First-principles data

compound, space group, system, functional, remark, result
Cs1 F5 Te1, "Pnma, No. 62", -, DFT-r2SCAN, -, net spin moment 0.00 μB per atom
Nd1 Ni4 Sr2, "R-3m, No. 166", -, DFT-r2SCAN, -, ρ_calc 5.46 g/cm³; DOS(E_F) 0.608 per eV per atom
Cl6 Cu1 Ga1 Mg1, "Cc, No. 9", -, DFT-r2SCAN, -, net spin moment 0.00 μB per atom
"Sr in 800 nm of Ga21In15N36, doped to 4e17 cm⁻³", -, -, VASP (PBE+U), -, defect level (VBM = 0) 0.7318 eV; decimal logarithm of the non-radiative Shockley–Read–Hall lifetime -8.08 s; voltage at open circuit 1.37 V
(101)-oriented CaCl2-type PtO2 surface, -, -, DFT-r2SCAN, -, γ_surf 2.02 J/m²
"AlAs incorporating 40% GaAs and 10^19.45 beryllium atoms per cm³, grown at 900 °C with anion share 0.66 under a hydrogen pressure of 10^−1 bar and subsequently heat-treated at 450 °C", -, -, HSE (33% exact exchange) defect energies in mass action, -, log₁₀ of the hole density in cm⁻³ 19.43; dopant chemical potential relative to saturation -0.0859 eV
CeRhSb, Pnma, -, DFT-r2SCAN, -, net spin moment 0.00 μB per atom
Na1 Sm1 Te2, "R-3m, No. 166", -, DFT-HSE06, 4f levels left out, computed minimum vertical gap between the valence and conduction bands 2.82 eV
kyawthuite (BiSbO4), -, -, r2SCAN+D4, -, electron band mass 0.73 m_0
MeSiH2(OMe) (T = 150 °C), -, -, "PySCF (B3LYP, small basis)", -, transition-state energy on oxide 0.99 eV; reaction energy on the oxide surface -0.16 eV; log10 of the oxide selectivity 4.36; log10 of the fractional coverage of the slower surface -3.88
"Si: the Si(001) surface with 3 N and 2 O added, structure 16db6d", -, -, our DFT code (PBEsol), -, energy relative to the starting structure -0.32 eV
CaScPd2, Fm-3m, (110) surface, r2SCAN+rVV10, -, workfunction 3.13 eV
Ag11Sb, P-3m1, (20-21) surface, DFT-r2SCAN, -, γ_surf 0.79 J/m²
"Ge junction formed by driving in Ga from a 100 nm, 4×10²⁰ cm⁻³ doped layer into a background of 1×10¹⁶ cm⁻³ Sb at 780 °C for 6 s", -, -, "r2SCAN solubilities by mass action, with pair-diffusion equations", -, activated dopant concentration at the surface 39.8 10¹⁹ cm⁻³
Nb3 Ni1 Si3, "Immm, No. 71", He interstitial, DFT-PBEsol, -, binding energy for single-He insertion -2.16 eV; relaxation volume of one He interstitial 3.9 Å3; change in the cell's net magnetic moment due to a single helium interstitial 0.00 μ_B
Bi2 Ni1, "P-3m1, No. 164", -, DFT-r2SCAN, -, enthalpy of formation 0.04 eV per atom